Calculated properties

Crystal	Case	Method	Remark	Result
bromine-doped R3m InGaZnO4 with a dopant concentration of 1.4×10²¹ cm⁻³ (2.78% of the oxygen sites)	Ga and Zn separated into different layers, periodic neutral dopants, 1Ga+3Zn neighbor site, undoped r2SCAN lattice parameters, site sym. m, w/o SOC	TASK on r2SCAN geometries	the same calculation in HSE06 missed its lab check	electron optical mass parallel to c for the rigid-band host at equal carrier concentration 0.557 m_0; free-carrier optical mass for light polarized perpendicular to c (rigid-band host, equal electron concentration) 0.444 m_0
tantalum-doped R3m InGaZnO4 with a dopant concentration of 1.4×10²¹ cm⁻³ (11.1% of the zinc sites)	Ga and Zn ordered into separate layers, periodic C1h impurity centers in the neutral charge state, lattice vectors from r2SCAN before doping, SOC off	r2SCAN meta-GGA	the same calculation in HSE06 missed its lab check; another form is close in energy, and other methods may prefer it	electron optical mass parallel to c for the rigid-band host at equal carrier concentration 1.01 m_0; free-carrier optical mass for light polarized perpendicular to c (rigid-band host, equal electron concentration) 0.540 m_0
fluorine-doped TiO2 in the anatase (I41/amd) structure (F on 3.12% of O sites, 1.8×10²¹ F atoms per cm³)	periodically repeated neutral dopants, lattice constants fixed at the undoped r2SCAN values, no SOC	LAK on r2SCAN geometries	the same calculation in HSE06 missed its lab check	electron optical mass parallel to c for the rigid-band host at equal carrier concentration 13.5 m_0; free-carrier optical mass for light polarized perpendicular to c (rigid-band host, equal electron concentration) 0.782 m_0
thallium-doped Si3Ge (P-4m2) containing 3.8×10²⁰ cm⁻³ of substitutional Tl_Ge (3.12% of that sublattice)	periodically doped ordered alloy, neutral impurities, r2SCAN cell parameters from before doping, excluding SOC	r2SCAN meta-GGA	the same calculation in HSE06 missed its lab check	optical (conductivity) effective mass of holes in the c direction (undoped host, RBA, same carrier density) 0.322 m_0; optical mass for E ⊥ c in the rigid-band model of the undoped crystal at matched hole density 0.325 m_0
γ-InSe:As (R3m) with 6.25% of Se replaced by As (1.1 × 10^21 cm^-3)	bulk layered material, dopants in the neutral charge state, periodically repeated, on the site beside 3 In below the midplane of its layer (along z), pristine-host r2SCAN+rVV10 cell, 3m point symmetry, without SOC	r2SCAN on r2SCAN+rVV10 geometries	the same calculation in HSE06 missed its lab check; another form is close in energy, and other methods may prefer it	optical (conductivity) effective mass of holes in the c direction (undoped host, RBA, same carrier density) 0.333 m_0; optical mass for E ⊥ c in the rigid-band model of the undoped crystal at matched hole density 1.35 m_0
Zn2SnO4 (P4122) with 6.25% of the Zn sites occupied by Si (1.5×10²¹ cm⁻³)	periodically repeated neutral dopants, site with 4 O neighbors and point symmetry 2, r2SCAN lattice constants of the pristine host, no SOC	LAK on r2SCAN geometries	the same calculation in HSE06 missed its lab check; another form is close in energy, and other methods may prefer it	electron optical mass parallel to c for the rigid-band host at equal carrier concentration 0.566 m_0; free-carrier optical mass for light polarized perpendicular to c (rigid-band host, equal electron concentration) 0.579 m_0
Zn2SnO4 (P4122) with 12.5% of the Zn sites occupied by Ce (3.1×10²¹ cm⁻³)	neutral dopants periodically arranged on sites with 4-fold oxygen coordination, undoped lattice constants from r2SCAN, SOC omitted	HSE06 on r2SCAN geometries	this method missed its lab check	electron optical mass parallel to c for the rigid-band host at equal carrier concentration 0.556 m_0; free-carrier optical mass for light polarized perpendicular to c (rigid-band host, equal electron concentration) 0.573 m_0
GaN:Ti (P63mc, [Ti] = 2.7×10²¹ cm⁻³, 6.25% of Ga sites)	neutral dopant superlattice, lattice fixed at the undoped r2SCAN value, Cs site, without SOC	LAK on r2SCAN geometries	the same calculation in HSE06 missed its lab check; another form is close in energy, and other methods may prefer it; dopant states pin the Fermi level, so the carrier count is an estimate	electron optical mass parallel to c for the rigid-band host at equal carrier concentration 0.261 m_0; free-carrier optical mass for light polarized perpendicular to c (rigid-band host, equal electron concentration) 0.290 m_0
ZnO (P63mc) with Ce on 2.08% of the Zn sites (8.8×10²⁰ cm⁻³)	periodic array of neutral dopants, at the undoped r2SCAN lattice, site symmetry m, no spin-orbit coupling	TASK on r2SCAN geometries	the same calculation in HSE06 missed its lab check; another form is close in energy, and other methods may prefer it; the relaxation didn't fully converge	electron optical mass parallel to c for the rigid-band host at equal carrier concentration 0.420 m_0; free-carrier optical mass for light polarized perpendicular to c (rigid-band host, equal electron concentration) 0.439 m_0
wurtzite CdS (P63mc) with Ga on 1.39% of the Cd sites (2.8×10²⁰ cm⁻³)	periodic array of neutral dopants, at the undoped r2SCAN+rVV10 lattice, no spin-orbit coupling	TASK on r2SCAN geometries	the same calculation in HSE06 missed its lab check	electron optical mass parallel to c for the rigid-band host at equal carrier concentration 0.306 m_0; free-carrier optical mass for light polarized perpendicular to c (rigid-band host, equal electron concentration) 0.346 m_0
α-Ga2O3 (R-3c) with Cl/(Cl+O) = 2.08% (1.3×10²¹ cm⁻³)	periodically repeated neutral dopants, lattice constants fixed at the undoped r2SCAN values, no SOC	HSE06 on r2SCAN geometries	this method missed its lab check	electron optical mass parallel to c for the rigid-band host at equal carrier concentration 0.439 m_0; free-carrier optical mass for light polarized perpendicular to c (rigid-band host, equal electron concentration) 0.414 m_0
2H-WS2 (P63/mmc) with V on 3.12% of the W sites (5.7×10²⁰ cm⁻³)	bulk layered crystal, periodic array of neutral dopants, at the undoped r2SCAN+rVV10 lattice, no spin-orbit coupling	LAK on r2SCAN+rVV10 geometries	the same calculation in HSE06 missed its lab check	optical (conductivity) effective mass of holes in the c direction (undoped host, RBA, same carrier density) 0.882 m_0; optical mass for E ⊥ c in the rigid-band model of the undoped crystal at matched hole density 0.690 m_0
wurtzite CdSe, space group P6₃mc (No. 186), doped with Cl at 2.78% of the Se sites (4.9×10^20 cm^-3)	periodic doping, neutral charge state, lattice vectors held at pristine r2SCAN+rVV10 values, SOC off	TASK on r2SCAN geometries	the same calculation in HSE06 missed its lab check	electron optical mass parallel to c for the rigid-band host at equal carrier concentration 0.311 m_0; free-carrier optical mass for light polarized perpendicular to c (rigid-band host, equal electron concentration) 0.357 m_0